First-principles data

tetragonal TaWMo2(110) surface (P4/mmm), 6.7 Å film
functional: PBEsol
calculated energy gap: 0.0 eV